Computed values

HSE06 run on Zn4KAs3 (space group P4/mmm) finished: theoretical band gap E_g = 0.77 eV
r2SCAN+U run on Li2CrTi3O8 (space group P21/c) finished: theoretical band gap E_g = 0.41 eV
HSE06 run on Li2SiN2 (space group I-42d) finished: theoretical band gap E_g = 5.06 eV
r2SCAN run on Ti3CdLi2O8 (space group R-3m) finished: theoretical band gap E_g = 2.55 eV
PBE run on Ni8As (space group I4/mmm), spin polarisation off finished: theoretical band gap E_g = 0.00 eV
HSE06 run on BaRa2Cl6 (space group P-62m) finished: theoretical band gap E_g = 5.89 eV
G0W0 with spin-orbit coupling run on rhombohedral KIO3 (space group R3m) finished: theoretical band gap E_g = 4.43 eV [experiment: KIO3 (P1): optical gap = 4.02 eV (single crystal, 298 K, optical absorption edge)]
HSE06 run on NiCuO2 (space group C2/m) finished: theoretical band gap E_g = 2.94 eV [experiment: NiCuO2 (phase not stated): band gap = 2.4 eV (sol-gel film, grain size 115 nm)]
HSE06 run on Lu4B2O9 (space group P21/m) finished: theoretical band gap E_g = 5.97 eV
r2SCAN run on SnFe8 (space group R-3) finished: theoretical band gap E_g = 0.00 eV
PBE run on ZnRh2Gd (space group Fm-3m) finished: theoretical band gap E_g = 0.00 eV
r2SCAN run on CoCaRbH6 (space group F-43m) finished: theoretical band gap E_g = 2.38 eV